DFT results

Crystal  Case  Method  Net magnetic moment [μB per atom]
CoFe2Ni2Pd  (100) slab, thickness ≈ 11 Å, indices referred to the ordered cell, Ir substituted for the outermost Ni  hybrid DFT (HSE06)  1.73